Calculated properties

α-cristobalite SiO2(101) with 4.9 single silanols per nm², reaction O-H* + NbCl5 → O-NbCl4* + HCl (first ligand exchange), 1.63 nm² cell by transition-state theory on r2SCAN+rVV10 (remark: this method missed its lab check on barriers) -> log_10 r for barrier crossing from the gas phase (r in s⁻¹ per unoccupied site, p = 1 Torr, T = 300 °C) 4.1, log_10 r for barrier crossing from the gas phase (r in s⁻¹ per unoccupied site, p = 1 Torr, T = 400 °C) 3.4, log10(k/s⁻¹) from the adsorbed state at 100 °C 5.5, log10(k/s⁻¹) from the adsorbed state at 200 °C 7.0, log10(k/s⁻¹) from the adsorbed state at 300 °C 8.0, log10(k/s⁻¹) from the adsorbed state at 400 °C 8.6
H-passivated Si(001)-(2×1) with −1.5% biaxial in-plane strain, reaction SiCl2(g) + H* → SiHCl2* (insertion in a surface bond) at a surface Si atom, slab model with a 2.29 nm² lateral cell by transition-state theory on HSE06-D3(BJ)//r2SCAN+rVV10 (remark: not checked against measurements) -> lg(r/s⁻¹) per free surface site, gas → TS, 1 Torr, 400 °C 2.4, lg(r/s⁻¹) per free surface site, gas → TS, 1 Torr, 600 °C 2.2, lg(r/s⁻¹) per free surface site, gas → TS, 1 Torr, 800 °C 2.2, lg(r/s⁻¹) per free surface site, gas → TS, 1 Torr, 1000 °C 2.2, log10(k/s⁻¹) from the adsorbed state at 400 °C 7.2, log10(k/s⁻¹) from the adsorbed state at 600 °C 8.4